Calculated properties

compound; case; theory; remark; result
the aqueous oxidation of the Si-Si bond of Si(OH)3-Si(OH)3 (a cluster model of silicon) by peracetic acid; 3 further explicit waters, etchant at 1 mol/L, multistep oxidation; PBE0-D3(BJ)/SMD//B3LYP-D4; this method missed its lab check; "free energy of the pre-reaction complex with respect to the isolated reactants at 25 °C 5.2 kJ mol⁻¹; ΔG_TS1 relative to the sum of the isolated reactants (Si–O bond making, T = 25 °C) 81.9 kJ mol⁻¹; Gibbs free energy of the intermediate (adduct) relative to the separated reactants at 25 °C 62.4 kJ mol⁻¹; ΔG(25 °C) for separated reactants → TS2 (Si–Si and O–O cleavage with Si–O formation and H transfer) 67.8 kJ mol⁻¹; G_rel of the product complex (25 °C, reference: infinitely separated reactants) -573.4 kJ mol⁻¹"
aqueous cleavage of the Si-O bond of Si(OH)3-OC(O)CH3 (a cluster model of deposited SiO2) by F⁻; 3 added explicit waters, c(etchant) = 1 mol/L, along the associative path; r2SCAN-D4/SMD//B3LYP-D4; this method missed its lab check; "free energy of the pre-reaction complex with respect to the isolated reactants at 25 °C -3.8 kJ mol⁻¹; ΔG_TS1 relative to the sum of the isolated reactants (Si–F bond making, T = 25 °C) 21.9 kJ mol⁻¹; Gibbs free energy of the intermediate (adduct) relative to the separated reactants at 25 °C -14.4 kJ mol⁻¹; G(TS2) − G(separated reactants) for the Si–O bond-breaking step at 25 °C -10.3 kJ mol⁻¹; G_rel of the product complex (25 °C, reference: infinitely separated reactants) -35.6 kJ mol⁻¹"
aqueous-phase Si–Br bond breaking by F⁻ attack on a Si(SiH3)3–Br cluster representing silicon after halogen etching; 1 extra explicit H2O, 1 M etchant, associative mechanism; ωB97M-V/C-PCM//B3LYP-D4; "this method missed its lab check; with so few waters the separated reactants lie too high, so the etchant seems too reactive"; "free energy of the pre-reaction complex with respect to the isolated reactants at 25 °C 21.5 kJ mol⁻¹; Gibbs free energy of the intermediate (adduct) relative to the separated reactants at 25 °C -90.0 kJ mol⁻¹; G_rel of the product complex (25 °C, reference: infinitely separated reactants) -94.5 kJ mol⁻¹"
wet-etch step hydrolysing the Ge-H bond of GeH(SiH3)2-H (SiGe cluster model) with water and assisting H3PO4; reactants plus 3 explicit H2O, etchant conc. 1 M, direct non-adduct route; ωB97M-V/C-PCM//B3LYP-D4; this method missed its lab check; "free energy of the pre-reaction complex with respect to the isolated reactants at 25 °C 37.4 kJ mol⁻¹; ΔG‡ vs. separated reactants (Ge–O formation, Ge–H cleavage, H transfer, 25 °C) 152.5 kJ mol⁻¹; G_rel of the product complex (25 °C, reference: infinitely separated reactants) 39.8 kJ mol⁻¹"
the aqueous cleavage of the Si-O bond of SiF-O at a corner of the prism Si6O9, on the edge between its two triangles, whose other corners bear H (a cluster model of SiO2) by acid hydrolysis with H3O⁺; 3 further explicit waters, etchant at 1 mol/L, associative path; PBE0-D3(BJ)/SMD//B3LYP-D4; "this method missed its lab check; probably too high, as the hydronium must stay beside the bond"; "free energy of the pre-reaction complex with respect to the isolated reactants at 25 °C 32.5 kJ mol⁻¹; ΔG_TS1 relative to the sum of the isolated reactants (Si–O bond making, T = 25 °C) 73.8 kJ mol⁻¹; ΔG for forming the first intermediate, an adduct, from the separate reactants at 25 °C 69.2 kJ mol⁻¹; ΔG‡(TS2) with respect to the separated reactants for Si–O bond formation at 25 °C 97.4 kJ mol⁻¹; ΔG of the second intermediate vs. separated reactants (adduct, 25 °C) 93.0 kJ mol⁻¹; Gibbs energy ΔG at 25 °C of the third intermediate (an adduct) referenced to infinitely separated reactants 104.4 kJ mol⁻¹"
reaction Si(OSiH3)3-OSiH3 + HO2⁻ (aq, Si-O cleavage, anion O-O bond kept, SiO2 cluster model); 3 added explicit waters, c(etchant) = 1 mol/L, along the associative path; r2SCAN-D4/SMD//B3LYP-D4; this method missed its lab check; "free energy of the pre-reaction complex with respect to the isolated reactants at 25 °C 27.4 kJ mol⁻¹; ΔG_TS1 relative to the sum of the isolated reactants (Si–O bond making, T = 25 °C) 38.6 kJ mol⁻¹; Gibbs free energy of the intermediate (adduct) relative to the separated reactants at 25 °C 7.0 kJ mol⁻¹; ΔG‡ of the second TS (Si–O scission with H transfer, 25 °C) measured from the separated reactants 52.2 kJ mol⁻¹; G_rel of the product complex (25 °C, reference: infinitely separated reactants) 14.9 kJ mol⁻¹"
reaction in water in which H2O2 oxidizes the Si–H bond of SiH(SiH3)2–H (a molecular model of silicon); etchant 1 mol dm⁻³, 1 additional explicit solvent water, stepwise oxidation; r2SCAN-D4/SMD//B3LYP-D4; this method missed its lab check; "free energy of the pre-reaction complex with respect to the isolated reactants at 25 °C 30.8 kJ mol⁻¹; ΔG_TS1 relative to the sum of the isolated reactants (Si–O bond making, T = 25 °C) 135.6 kJ mol⁻¹; Gibbs free energy of the intermediate (adduct) relative to the separated reactants at 25 °C 126.7 kJ mol⁻¹; free energy of the second transition state (formation of the H-O bond with cleavage of the Si-H and O-O bonds) with respect to the isolated reactants at 25 °C 122.2 kJ mol⁻¹; G_rel of the product complex (25 °C, reference: infinitely separated reactants) -386.3 kJ mol⁻¹"
Si–N bond-breaking reaction between HF and SiF3-N(SiH3)2 (silicon nitride in the cluster approximation) under aqueous conditions; no further explicit waters, etchant at 1 mol/L, associative path; ωB97M-V/C-PCM//B3LYP-D4; this method missed its lab check; "free energy of the pre-reaction complex with respect to the isolated reactants at 25 °C 24.9 kJ mol⁻¹; Gibbs free energy of the first transition state (Si-F bond formation and H transfer) relative to the separated reactants at 25 °C 99.4 kJ mol⁻¹; Gibbs free energy of the intermediate (adduct) relative to the separated reactants at 25 °C -18.5 kJ mol⁻¹; G(TS2) − G(separated reactants) for the Si–N bond-breaking step at 25 °C -13.9 kJ mol⁻¹; G_rel of the product complex (25 °C, reference: infinitely separated reactants) -17.8 kJ mol⁻¹"
aqueous oxidation of the Si-P bond of SiH2(OH)-PH2 (a cluster model of phosphorus-doped silicon) by H2O2 with HF; multi-step oxidation pathway, 3 extra explicit waters, 1 mol L⁻¹ pre-associated etchant; ωB97M-V/SMD//B3LYP-D4; this method missed its lab check; "free energy of the pre-reaction complex with respect to the isolated reactants at 25 °C 22.9 kJ mol⁻¹; free energy of activation from the separated reactants to the first transition state at 25 °C (Si–O bond formation with 2 hydrogen transfers) 49.2 kJ mol⁻¹; Gibbs free energy of the intermediate (adduct) relative to the separated reactants at 25 °C 43.4 kJ mol⁻¹; ΔG of the second saddle point relative to separated reactants, P-O bond formation, Si-P and O-O bond rupture, 3 H transfers, 25 °C 95.9 kJ mol⁻¹; G_rel of the product complex (25 °C, reference: infinitely separated reactants) -418.3 kJ mol⁻¹"
SiON wet-etch step in which H2PO4⁻ cleaves the Si-O bond of the model cluster Si(NH2)(OH)2-OSiH3 in water; 3 added explicit waters, c(etchant) = 1 mol/L, along the associative path; LC-ωPBE-D3(BJ)/SMD//B3LYP-D4; this method missed its lab check; "free energy of the pre-reaction complex with respect to the isolated reactants at 25 °C 10.3 kJ mol⁻¹; Gibbs free energy of the first transition state (Si-O bond formation and H transfer) relative to the separated reactants at 25 °C 25.0 kJ mol⁻¹; Gibbs free energy of the intermediate (adduct) relative to the separated reactants at 25 °C -38.5 kJ mol⁻¹; ΔG‡ of the second TS (Si–O scission with H transfer, 25 °C) measured from the separated reactants 35.7 kJ mol⁻¹; G_rel of the product complex (25 °C, reference: infinitely separated reactants) 23.6 kJ mol⁻¹"
aqueous cleavage of the Si-O bond of Si-OH at a corner of the cube Si8O12, whose other corners bear H (a cluster model of SiO2) by F⁻; 3 added explicit waters, c(etchant) = 1 mol/L, along the associative path; PBE0-D3(BJ)/SMD//B3LYP-D4; this method missed its lab check; "free energy of the pre-reaction complex with respect to the isolated reactants at 25 °C 16.1 kJ mol⁻¹; ΔG_TS1 relative to the sum of the isolated reactants (Si–F bond making, T = 25 °C) 52.3 kJ mol⁻¹; Gibbs free energy of the intermediate (adduct) relative to the separated reactants at 25 °C 32.3 kJ mol⁻¹; G(TS2) − G(separated reactants) for the Si–O bond-breaking step at 25 °C 112.4 kJ mol⁻¹; G_rel of the product complex (25 °C, reference: infinitely separated reactants) 92.4 kJ mol⁻¹"
oxidative attack of H2O2 together with NH3 on the Si–Si bond of the silicon model cluster SiH(SiH3)F-SiH3 in water; multi-step oxidation pathway, 3 extra explicit waters, 1 mol L⁻¹ pre-associated etchant; ωB97M-V/SMD//B3LYP-D4; this method missed its lab check; "free energy of the pre-reaction complex with respect to the isolated reactants at 25 °C 18.3 kJ mol⁻¹; Gibbs free energy of the intermediate (adduct) relative to the separated reactants at 25 °C 2.1 kJ mol⁻¹; TS2 free energy at 25 °C referenced to infinitely separated reactants (Si-O bond making, Si-Si and O-O bond breaking, 2 H transfers) 35.8 kJ mol⁻¹; G_rel of the product complex (25 °C, reference: infinitely separated reactants) -520.9 kJ mol⁻¹"
Si-C bond oxidation of Si(OH)F2-CH2SiH3 (cluster model for SiC or SiCO) by aqueous H2SO5; multi-step oxidation pathway, 3 extra explicit waters, 1 mol L⁻¹ pre-associated etchant; PBE0-D3(BJ)/SMD//B3LYP-D4; this method missed its lab check; "free energy of the pre-reaction complex with respect to the isolated reactants at 25 °C 16.4 kJ mol⁻¹; Gibbs free energy of the intermediate (adduct) relative to the separated reactants at 25 °C 66.1 kJ mol⁻¹; relative Gibbs free energy of transition state 2 vs. separated reactants, C–O bond forming, Si–C and O–O bonds breaking and H transfer, at 25 °C 118.7 kJ mol⁻¹; G_rel of the product complex (25 °C, reference: infinitely separated reactants) -301.9 kJ mol⁻¹"
the aqueous cleavage of the Ga-O bond of Ga(OH)F(H2O)-OGa(OH)2(H2O) (a cluster model of Ga2O3) by HF; 3 further explicit waters, etchant at 1 mol/L, a path on which the metal first binds the new group; ωB97M-V/SMD//B3LYP-D4; "this method missed its lab check; includes the metal's uptake of water; the metal may hold too few waters; forms with a further bridge, which can be much lower, were left out"; "free energy of the pre-reaction complex with respect to the isolated reactants at 25 °C -28.7 kJ mol⁻¹; Gibbs free energy of the first transition state (Ga-F bond formation and H transfer) relative to the separated reactants at 25 °C 4.5 kJ mol⁻¹; G_rel of the product complex (25 °C, reference: infinitely separated reactants) -29.3 kJ mol⁻¹"
the aqueous cleavage of the Si-Si bond of SiF3-SiH(SiH3)2 (a cluster model of silicon) by water; 3 further explicit waters, in pure water, associative path; ωB97M-V/SMD//B3LYP-D4; this method missed its lab check; "free energy of the pre-reaction complex with respect to the isolated reactants at 25 °C 19.2 kJ mol⁻¹; ΔG_TS1 relative to the sum of the isolated reactants (Si–O bond making, T = 25 °C) 24.8 kJ mol⁻¹; ΔG for forming the first intermediate, an adduct, from the separate reactants at 25 °C 10.3 kJ mol⁻¹; ΔG‡(TS2) with respect to the separated reactants for Si–O bond formation at 25 °C 36.6 kJ mol⁻¹; ΔG of the second intermediate vs. separated reactants (adduct, 25 °C) 23.3 kJ mol⁻¹; G_rel of the 3rd TS (Si–O bond scission with H transfer, T = 25 °C, zero at isolated reactants) 35.4 kJ mol⁻¹"
the aqueous cleavage of the Ti-O bond of Ti(OH)3-OTi(OH)3 (a cluster model of TiO2) by acid hydrolysis with H3O⁺; no further explicit waters, etchant at 1 mol/L, hydrolysis; PBE0-D3(BJ)/SMD//B3LYP-D4; "this method missed its lab check; includes the metal's uptake of water; the metal may hold too few waters; with so few waters the separated reactants lie too high, so the etchant seems too reactive; forms with a further bridge, which can be much lower, were left out"; "free energy of the pre-reaction complex with respect to the isolated reactants at 25 °C -49.3 kJ mol⁻¹; G_rel(TS) referenced to separated reactants, Ti-O bond cleavage plus H transfer, 25 °C 0.8 kJ mol⁻¹; G_rel of the product complex (25 °C, reference: infinitely separated reactants) -13.7 kJ mol⁻¹"
aqueous cleavage of the Si-O bond of Si(C(CH3)3)(CH3)2-OSiH3 (a cluster model of a silylated oxide or low-k film) by acid hydrolysis with H3O⁺; reactants plus 3 explicit H2O, etchant conc. 1 M, direct non-adduct route; r2SCAN-D4/SMD//B3LYP-D4; "this method missed its lab check; probably too high, as the hydronium must stay beside the bond"; "free energy of the pre-reaction complex with respect to the isolated reactants at 25 °C 32.0 kJ mol⁻¹; free-energy level of the transition state relative to the separated reactants, Si-O bond making with Si-O scission and H transfer, 25 °C 117.7 kJ mol⁻¹; G_rel of the product complex (25 °C, reference: infinitely separated reactants) 46.5 kJ mol⁻¹"
the aqueous cleavage of the Si-C bond of Si(OH)3-CH3 (a cluster model of a low-k organosilicate) by acid hydrolysis with H3O⁺; 1 further explicit water, etchant at 1 mol/L, dissociative path; DLPNO-CCSD(T)/CBS//B3LYP-D4 plus ωB97M-V/SMD solvation; "this method missed its lab check; with so few waters the separated reactants lie too high, so the etchant seems too reactive"; "free energy of the pre-reaction complex with respect to the isolated reactants at 25 °C 19.2 kJ mol⁻¹; Gibbs energy of the first transition state relative to the separated reactants (Si-C breaks and H transfer, 25 °C) 164.6 kJ/mol; Gibbs energy of the first intermediate relative to the separated reactants (with the bond broken and nothing in its place, 25 °C) 134.3 kJ/mol; ΔG of IM2 relative to isolated reactants at 25 °C (bond broken, vacated site empty) 140.6 kJ mol⁻¹; G_rel of the product complex (25 °C, reference: infinitely separated reactants) -46.4 kJ mol⁻¹"
the aqueous cleavage of the Si-Si bond of Si(SiH3)(OH)2-SiH3 (a cluster model of silicon) by F⁻; no further explicit waters, etchant at 1 mol/L, associative path; r2SCAN-D4/SMD//B3LYP-D4; "this method missed its lab check; with so few waters the separated reactants lie too high, so the etchant seems too reactive"; "free energy of the pre-reaction complex with respect to the isolated reactants at 25 °C -52.1 kJ mol⁻¹; ΔG_TS1 relative to the sum of the isolated reactants (Si–F bond making, T = 25 °C) -30.5 kJ mol⁻¹; ΔG for forming the first intermediate, an adduct, from the separate reactants at 25 °C -59.9 kJ mol⁻¹; G(TS2) − G(separated reactants) for the Si–Si bond-breaking step at 25 °C -53.7 kJ mol⁻¹; ΔG of the second intermediate vs. separated reactants (bond broken, new group bound to the center, 25 °C) -65.8 kJ mol⁻¹; TS3 free energy referenced to the free reactants (H transfer, 25 °C) -69.0 kJ mol⁻¹"
Mo-O bond-breaking step in wet etching of MoO3 (modeled by the MoO2(OH)-OMoO2OH cluster) by liquid water; 3 extra explicit H2O, pure water, hydrolysis reaction; ωB97M-V/SMD//B3LYP-D4; "this method missed its lab check; includes the metal's uptake of water; the metal may hold too few waters; forms with a further bridge, which can be much lower, were left out"; "free energy of the pre-reaction complex with respect to the isolated reactants at 25 °C -10.8 kJ mol⁻¹; G_rel of the product complex (25 °C, reference: infinitely separated reactants) 13.8 kJ mol⁻¹"
the aqueous cleavage of the Si-N bond of Si(OPO(OH)2)(OH)2-NHSiH3 (a cluster model of nitride in phosphoric acid) by HO2⁻ (keeping its O-O bond); 3 further explicit waters, etchant at 1 mol/L, associative path; ωB97M-V/C-PCM//B3LYP-D4; this method missed its lab check; "free energy of the pre-reaction complex with respect to the isolated reactants at 25 °C -98.0 kJ mol⁻¹; free energy of activation from the separated reactants to the first transition state at 25 °C (Si–O bond formation with 2 hydrogen transfers) -28.5 kJ mol⁻¹; Gibbs free energy of the intermediate (adduct) relative to the separated reactants at 25 °C -79.7 kJ mol⁻¹; G(TS2) − G(separated reactants) for the Si–N bond-breaking step at 25 °C -66.9 kJ mol⁻¹; G_rel of the product complex (25 °C, reference: infinitely separated reactants) -107.8 kJ mol⁻¹"
the aqueous cleavage of the Ge-Si bond of Ge(OH)3-SiH3 (a cluster model of SiGe) by water (helped by H3PO4); 3 further explicit waters, etchant at 1 mol/L, direct path with no adduct; ωB97M-V/SMD//B3LYP-D4; this method missed its lab check; "free energy of the pre-reaction complex with respect to the isolated reactants at 25 °C 17.7 kJ mol⁻¹; Gibbs free energy of the transition state (Ge–O formation, Ge–Si cleavage, 3 H transfers) relative to the separated reactants at 25 °C 182.1 kJ mol⁻¹; G_rel of the product complex (25 °C, reference: infinitely separated reactants) -5.2 kJ mol⁻¹"
In-N bond-breaking step in wet etching of InN (modeled by the InF2(H2O)-NHIn(OH)2(H2O) cluster) by liquid water; 3 extra explicit H2O, pure water, hydrolysis reaction; r2SCAN-D4/SMD//B3LYP-D4; "this method missed its lab check; includes the metal's uptake of water; the metal may hold too few waters; forms with a further bridge, which can be much lower, were left out"; "free energy of the pre-reaction complex with respect to the isolated reactants at 25 °C -69.4 kJ mol⁻¹; G_rel(TS) referenced to separated reactants, In-N bond cleavage plus H transfer, 25 °C -6.4 kJ mol⁻¹; G_rel of the product complex (25 °C, reference: infinitely separated reactants) -77.5 kJ mol⁻¹"
the aqueous cleavage of the Si-Si bond of SiH2(SiH3)-SiH3 (a cluster model of silicon) by water; 4 further explicit waters, in pure water, direct path with no adduct; DLPNO-CCSD(T)/CBS//B3LYP-D4 plus ωB97M-V/SMD solvation; this method missed its lab check; "free energy of the pre-reaction complex with respect to the isolated reactants at 25 °C 29.6 kJ mol⁻¹; Gibbs energy of activation Δ‡G at 25 °C referenced to the separated reactants (Si–O bond making, Si–Si bond breaking, 4 hydrogen transfers) 148.8 kJ mol⁻¹; G_rel of the product complex (25 °C, reference: infinitely separated reactants) -33.9 kJ mol⁻¹"